Relaxed structures from a DFT study of these cases:
- cleavage on the (01-12) plane of Ni2Al3 (P-3m1); D513 structure
- the (01-12) surface of Ni2Al3 (P-3m1); D513 structure, cut between atomic planes 1.83 Å apart, with Ni and Al outermost on both sides

They can include metastable forms, forms that only their symmetry keeps from distorting, and reference structures, such as a clean host or a free molecule. Many lattices were held, and may come from another functional. Learned potentials proposed many of the starting structures, and made any amorphous part.

A slab (24 Al and 16 Ni atoms), relaxed in r2SCAN with the first 13 atoms held:
40
Lattice="4.002 0 0 0 8.466 0 0 0 28.6" pbc="T T F"
Al 0 2.708 12.228
Al 0 5.581 12.301
Ni 2.001 4.227 12.383
Al 0 8.454 12.374
Ni 0 4.097 14.209
Al 2.001 8.336 14.218
Al 2.001 2.743 14.291
Ni 0 1.389 14.372
Al 2.001 5.616 14.364
Ni 2.001 1.259 16.199
Al 0 5.498 16.208
Al 0 8.371 16.281
Al 0 2.779 16.354
Al 2.001 0.039 6.348
Al 2.001 2.712 6.312
Ni 0 7.074 6.332
Al 2.001 5.715 6.439
Ni 2.001 4.134 8.222
Al 0 8.438 8.242
Al 0 5.644 8.31
Ni 2.001 1.486 8.42
Al 0 2.873 8.45
Al 2.001 5.549 10.215
Ni 0 1.309 10.258
Al 2.001 8.417 10.296
Al 2.001 2.817 10.424
Ni 0 7.066 10.372
Ni 2.001 6.935 12.21
Ni 2.001 7.01 16.359
Al 2.001 2.655 18.2
Ni 0 6.895 18.153
Al 2.001 5.549 18.295
Ni 0 4.192 18.355
Al 2.001 8.388 18.353
Ni 2.001 4.011 20.114
Al 0 8.377 20.175
Ni 2.001 1.381 20.257
Al 0 5.576 20.336
Al 0 2.708 20.364
Ni 0 7.066 22.015

A slab (24 Al and 16 Ni atoms), relaxed in r2SCAN with the first 13 atoms held:
40
Lattice="4.002 0 0 0 8.466 0 0 0 28.6" pbc="T T F"
Al 0 2.708 12.228
Al 0 5.581 12.301
Ni 2.001 4.227 12.383
Al 0 8.454 12.374
Ni 0 4.097 14.209
Al 2.001 8.336 14.218
Al 2.001 2.743 14.291
Ni 0 1.389 14.372
Al 2.001 5.616 14.364
Ni 2.001 1.259 16.199
Al 0 5.498 16.208
Al 0 8.371 16.281
Al 0 2.779 16.354
Ni 0 7.028 6.373
Al 2.001 8.427 6.522
Al 2.001 5.719 6.57
Al 0 2.766 8.171
Ni 2.001 4.085 8.291
Al 0 8.375 8.304
Ni 2.001 1.45 8.403
Al 0 5.554 8.373
Ni 0 1.324 10.229
Al 2.001 5.551 10.22
Al 2.001 8.424 10.299
Al 2.001 2.807 10.403
Ni 0 7.042 10.403
Ni 2.001 6.941 12.212
Ni 2.001 7.013 16.364
Al 2.001 2.656 18.22
Ni 0 6.904 18.178
Ni 0 4.152 18.339
Al 2.001 5.517 18.259
Al 2.001 8.398 18.358
Ni 2.001 4.083 20.182
Al 0 5.569 20.247
Al 0 8.411 20.182
Ni 2.001 1.392 20.282
Al 0 2.74 20.425
Al 2.001 5.812 21.893
Ni 0 7.025 22.106

A slab (24 Al and 16 Ni atoms), relaxed in r2SCAN with the first 13 atoms held:
40
Lattice="4.002 0 0 0 8.466 0 0 0 28.6" pbc="T T F"
Al 0 2.708 12.228
Al 0 5.581 12.301
Ni 2.001 4.227 12.383
Al 0 8.454 12.374
Ni 0 4.097 14.209
Al 2.001 8.336 14.218
Al 2.001 2.743 14.291
Ni 0 1.389 14.372
Al 2.001 5.616 14.364
Ni 2.001 1.259 16.199
Al 0 5.498 16.208
Al 0 8.371 16.281
Al 0 2.779 16.354
Al 2.001 0.051 6.343
Al 2.001 2.717 6.308
Ni 0 7.083 6.332
Al 2.001 5.724 6.439
Ni 2.001 4.139 8.219
Al 0 8.446 8.242
Al 0 5.651 8.312
Ni 2.001 1.492 8.421
Al 0 2.878 8.449
Al 2.001 5.554 10.213
Ni 0 1.313 10.258
Al 2.001 8.422 10.296
Al 2.001 2.821 10.423
Ni 0 7.07 10.373
Ni 2.001 6.936 12.212
Ni 2.001 7.011 16.358
Al 2.001 2.659 18.225
Al 2.001 5.463 18.196
Ni 0 6.872 18.226
Ni 0 4.151 18.327
Al 2.001 8.442 18.293
Ni 2.001 4.093 20.14
Ni 2.001 6.919 20.111
Ni 2.001 1.281 20.291
Al 0 2.685 20.334
Al 0 8.331 20.335
Al 0 5.516 20.418

A slab (24 Al and 16 Ni atoms), relaxed in r2SCAN with the first 13 atoms held:
40
Lattice="4.002 0 0 0 8.466 0 0 0 28.6" pbc="T T F"
Al 0 2.708 12.228
Al 0 5.581 12.301
Ni 2.001 4.227 12.383
Al 0 8.454 12.374
Ni 0 4.097 14.209
Al 2.001 8.336 14.218
Al 2.001 2.743 14.291
Ni 0 1.389 14.372
Al 2.001 5.616 14.364
Ni 2.001 1.259 16.199
Al 0 5.498 16.208
Al 0 8.371 16.281
Al 0 2.779 16.354
Ni 0 7.027 6.376
Al 2.001 8.429 6.526
Al 2.001 5.719 6.567
Al 0 2.76 8.169
Ni 2.001 4.085 8.288
Al 0 8.371 8.308
Ni 2.001 1.45 8.405
Al 0 5.555 8.377
Ni 0 1.323 10.235
Al 2.001 5.549 10.222
Al 2.001 8.422 10.3
Al 2.001 2.807 10.402
Ni 0 7.04 10.404
Ni 2.001 6.941 12.218
Ni 2.001 7.016 16.353
Al 2.001 2.682 18.212
Al 2.001 5.469 18.191
Ni 0 6.885 18.235
Ni 0 4.156 18.34
Al 2.001 8.45 18.287
Ni 2.001 4.101 20.143
Ni 2.001 6.914 20.18
Al 0 8.424 20.153
Ni 2.001 1.367 20.33
Al 0 2.727 20.407
Al 0 5.532 20.416
Al 2.001 8.306 22.083

A slab (24 Al and 16 Ni atoms), relaxed in r2SCAN with the first 10 atoms held:
40
Lattice="4.002 0 0 0 8.466 0 0 0 26.6" pbc="T T F"
Al 0 2.71 12.228
Ni 2.001 6.937 12.22
Al 0 5.583 12.301
Ni 2.001 4.23 12.383
Al 0 8.457 12.374
Ni 0 4.099 14.209
Al 2.001 8.338 14.218
Al 2.001 2.746 14.291
Ni 0 1.392 14.373
Al 2.001 5.619 14.364
Al 1.993 5.558 6.159
Al 1.994 2.801 6.282
Ni 3.993 6.896 6.36
Ni 3.994 4.268 6.47
Al 1.994 8.301 6.474
Al 3.997 8.384 8.244
Al 3.997 2.78 8.292
Ni 1.995 4.153 8.283
Ni 1.996 1.418 8.374
Al 3.997 5.638 8.404
Ni 4 1.311 10.216
Al 1.998 5.547 10.25
Al 1.999 8.421 10.31
Al 1.999 2.838 10.369
Ni 4 7.069 10.395
Ni 2.003 1.26 16.197
Al 0.002 5.491 16.223
Al 0.003 2.782 16.343
Al 0.002 8.374 16.283
Ni 2.003 7.018 16.377
Al 2.005 2.691 18.189
Ni 0.005 6.911 18.219
Ni 0.006 4.175 18.31
Al 2.006 5.549 18.3
Al 2.006 8.411 18.349
Al 0.007 0.028 20.119
Ni 2.009 4.061 20.122
Ni 2.009 1.432 20.232
Al 0.007 5.528 20.31
Al 0.008 2.771 20.433
